| crystal | space group | theory | result | experiment |
|---|---|---|---|---|
| cubic NaSbSe₂ | Fd3̄m, #227 | r2SCAN+rVV10 | ρ 4.97 g/cc; energy above the convex hull of competing phases 27 meV atom⁻¹; cohesive energy per atom 3.06 eV/atom | NaSbSe2 (β, NaCl type, high-temperature modification, Fm-3m): density 4.73 g/cm³ (X-ray density) |
| orthorhombic GeSi₉C₁₀ | Pmm2, #25 | DFT-r2SCAN | ρ 3.53 g/cc; energy above the convex hull of competing phases 40 meV atom⁻¹; cohesive energy per atom 6.33 eV/atom | - |
| TiV4C5 | R-3m | DFT-r2SCAN | ρ 5.67 g/cc; energy above the convex hull of competing phases 53 meV atom⁻¹; cohesive energy per atom 6.77 eV/atom; DOS(EF) 0.36 per eV per atom | - |
| HgSe2 | P3121 | r2SCAN+rVV10 | ρ 7.54 g/cc; energy above the convex hull of competing phases 47 meV atom⁻¹; cohesive energy per atom 2.17 eV/atom | - |